Calculations on breakdown of Hf(NH$_{3}$)Br already adsorbed on Hf/N-terminated HfN(100) into HfBr* and NH$_{3}$* with optB88-vdW//rev-vdW-DF2 (remark: this method puts whole depositions too far uphill) yield a reaction energy E$_{rxn}$, non-interacting separate adsorbates of 0.06 eV.
Calculations on a Pbcn GeO$_{2}$ (100) slab model (α-PbO$_{2}$ prototype, 6 cation layers, no substrate) (Miller indices referred to a 4.3 × 5.3 × 4.8 Å cell, 1 HF adsorbed per 25 Å² surface cell on each side) with r2SCAN+rVV10 (remark: not checked against measurements; sensitive to the arrangement of H; the k-mesh can miss a band edge) yield an E$_{ea}$ relative to the bulk conduction-band edge (mean of both sides) of 6.31 eV.
Calculations on the aqueous cleavage of the Si-O bond of Si(OH)2F-OH by HF with H3PO4 (3 further explicit waters, etchant at 1 mol/L, its parts already together, associative path) with LC-ωPBE-D3(BJ)/SMD//B3LYP-D4 (remark: this method missed its lab check) yield a Gibbs free energy of association of the separated reactants into the reactant complex at 25 °C of 25.2 kJ/mol, a Gibbs energy of activation for TS1 measured from the separated reactants (Si-F formation and H transfer, 25 °C) of 46.1 kJ/mol, a G(first intermediate, adduct) − G(separated reactants) at 25 °C of 13.6 kJ/mol, a free energy of intermediate 2 (an adduct) with respect to the isolated reactants at 25 °C of 27.0 kJ/mol, a Gibbs free energy of the third intermediate (adduct) relative to the separated reactants at 25 °C of 16.9 kJ/mol and a G$_{rel}$ of the 3rd TS (Si-O bond-breaking step, T = 25 °C, zero at isolated reactants) of 31.2 kJ/mol.
With rev-vdW-DF2, we obtain for SiH$_{2}$CH$_{3}$* on CH$_{3}$-precovered Si-terminated t-WSi$_{2}$(112) (4.8 CH$_{3}$ per nm²) (lateral cell area: 1.24 nm²) (remark: this method missed its lab check on clean surfaces; the surface itself rearranges) a ΔE$_{f}$ (vs. CH$_{4}$(g), SiH$_{4}$(g), H$_{2}$(g)) of 0.05 eV.
With HISS, we obtain for a defect pair of a Hf monovacancy and an O monovacancy in monoclinic HfO$_{2}$ (O site surrounded by 3 Hf atoms averaging 2.08 Å away, m$_{tot}$(q = -1) = 1 μB, m$_{tot}$(q = -2) = 0 μB) (remark: one charge is never the lowest (negative U); such values missed their lab check) a vertical optical emission energy, conduction band to defect, charge -1 before capture of 2.68 eV and a vertical photoionization energy for electron emission from charge state -2 of 6.11 eV.
With DFT-HSE06, we obtain for vanadium replacing Si in beta-Si$_{3}$N$_{4}$ in P6$_{3}$/m, No. 176 (charge 0, spin 1/2, about Cs symmetry, nucleus: Si with 4 N at 1.71 to 1.74 Å, 2.96 Å from the atom with the most spin, mean of 2 alike) (remark: the isotropic part lacks core polarization) a ²⁹Si isotropic hyperfine coupling constant of -20.4 MHz and a ²⁹Si anisotropic HFCC A$_{aniso}$ (A∥ = A$_{iso}$ + 2A_aniso) of -1.65 MHz.
Calculations on a defect pair of F replacing O and P replacing Si in HfSiO$_{4}$ in I4$_{1}$/amd, No. 141 (charge -4, C1 symmetry, local vibrational mode: the 2nd highest of 3, mostly of atoms other than the defect's P and F, in a phonon gap) with DFT-r2SCAN (remark: may lie within the host's longitudinal optical band) yield a modal KE fraction (nearby O, 4th highest value of 4) of 0.03 and a fraction of the mode's kinetic energy on one O atom 1.67 Å from the defect P atom of 0.02.
Calculations on a defect pair of O replacing Se and O replacing Se in 2H-WSe$_{2}$ in P6$_{3}$/mmc, No. 194 (2H polytype, at the measured lattice, charge 0, D3h symmetry, atom: the other of the defect's two O, with 3 W and 1 O as neighbours) with DFT-r2SCAN yield an on-site force constant along the stiffest axis (all other atoms fixed) of 20.0 eV/Å², an on-site force constant along the intermediate principal axis (all other atoms fixed) of 12.5 eV/Å² and a smallest eigenvalue of the on-site force-constant matrix with all other atoms held fixed of 12.5 eV/Å².
Calculations on H$_{3}$O⁺-accompanied HF cleavage of the Si-N bond of Si(NH$_{2}$)$_{2}$-NH in the Si(NH$_{2}$)$_{2}$NH(SiH$_{2}$NH)$_{3}$ ring (aq, silicon nitride cluster) (associative route in 1 M pre-associated etchant with 3 extra explicit solvent waters) with PBE0-D3(BJ)/SMD//B3LYP-D4 (remark: this method missed its lab check) yield a Gibbs free energy of the third intermediate (adduct) relative to the separated reactants at 25 °C of -78.4 kJ/mol, a Gibbs free energy of TS4 (Si–F bond formation) relative to the separated reactants at 25 °C of -34.8 kJ/mol, a ΔG for forming the fourth intermediate, an adduct, from the isolated reactants at 25 °C of -117.5 kJ/mol, a ΔG(TS5, Si-N breaking) at 25 °C relative to separated reactants of -75.3 kJ/mol and a relative free energy of the product complex (PC) at 25 °C, with the sum of the isolated reactants set to zero of -136.2 kJ/mol.
Calculations on the recoil ejection of MoBr from the surface of initially bare Mo(110), then modified (added Br: 4.8 per nm²) (kick along the outward normal to the group MoBr as a whole with ligands that it shared with its neighbours, which has 10 Mo-Mo and 2 Br-Mo bonds to the surface and whose Mo lies 2.13 Å below the highest atom, 0.84 nm² cell at 0 K, one trajectory after a recoil of 9.63 eV) with r2SCAN molecular dynamics yield a maximum attractive force on the departing MoBr of 3.31 eV/Å, a distance risen by the MoBr when the restoring force peaks of 0.520 Å, a polar emission angle of MoBr on clearing the surface of 29 deg, a lateral center-of-mass kinetic energy of MoBr upon detachment from the surface of 0.04 eV, a ro-vibrational KE of MoBr upon detachment from the surface of 0.48 eV and a substrate kinetic energy as MoBr escapes from the surface of 0.59 eV.
Calculations on migration of the Br interstitial in IrSi in Pnma, No. 62 (in its stable configuration Br displaces Si and occupies its site, along [010], where diffusion is fastest, Br$_{2}$ pressure of 1 bar, dilute limit assumed, compound formation neglected) with PBEsol + harmonic transition-state theory on rescaled r2SCAN geometries and vibrations (remark: not checked against measurements; the lowest interstitial has a host atom off its site, which may take a high barrier to reach; the small cell strains the interstitial, raising its energy; the small cell strains the saddle, raising its energy) yield a log₁₀ of the permeability Φ (atoms m⁻¹ s⁻¹) at 100 °C of -76.3, a log₁₀ of the permeability Φ (atoms m⁻¹ s⁻¹) at 400 °C of -34.6 and a log₁₀ of the permeability Φ (atoms m⁻¹ s⁻¹) at 800 °C of -15.1.
Calculations on the breaking of the silicon–germanium bond of SiH$_{2}$(OH)-GeH$_{3}$, a cluster mimicking SiGe, by the F⁻ anion with the NH$_{4}$⁺ cation in water (associative route in 1 M pre-associated etchant with 3 extra explicit solvent waters) with ωB97M-V/C-PCM//B3LYP-D4 (remark: this method missed its lab check) yield a relative free energy of the product complex (PC) at 25 °C, with the sum of the isolated reactants set to zero of -61.7 kJ/mol.
With optB88-vdW//rev-vdW-DF2, we obtain for the reaction SiHCl$_{3}$* → SiCl$_{3}$* + H* on Ni-terminated δ-Ni$_{2}$Si(100) (axes b < a < c) precovered with 13.4 Si per nm² (lateral cell area: 1.05 nm²) (remark: the same calculation in rev-vdW-DF2 missed its lab check on clean surfaces' barriers; the surface itself rearranges) an E$_{TS}$ − E$_{IS}$, with the adsorbed reactant as initial state of 0.63 eV, a reverse activation energy relative to the separately adsorbed products of 1.81 eV and a transition-state energy relative to the gas-phase reactant of 0.05 eV.
Calculations on H atom transfer from adsorbed AlH$_{2}$Cl to the Al-terminated NiAl(100) surface, leaving AlHCl* with r2SCAN+rVV10//rev-vdW-DF2 (remark: this method puts whole depositions too far uphill) yield a reaction energy E$_{rxn}$, non-interacting separate adsorbates of -0.12 eV.
Calculations on monoclinic (P21/c) HfO2 with Er on 6.25% of the cation sites and compensating vacancies on 1.56% of the O sites (clamped to the polar phase's (001) plane at -2% biaxial strain, in its own lowest orientation, one quasi-random Hf30Er2O63 cell) with DFT (LDA) (remark: not checked against measurements) yield a total energy relative to the ferroelectric orthorhombic (Pca2_1) film of -22.7 meV per formula unit.
Calculations on cubic rocksalt (B1) AlN with 25% yttrium substitution on the cation sublattice (relaxed lattice parameters and positions (zero stress), one Al$_{36}$Y$_{12}$N$_{48}$ SQS, no configurational averaging) with HSE06 on r2SCAN+rVV10 geometries (remark: not checked against measurements) yield a highest occupied level relative to that of the wurtzite phase, aligned at the anions of 0.40 eV and an E$_{CBM}$ − E$_{CBM}$(wurtzite), aligned at the anions of -0.17 eV.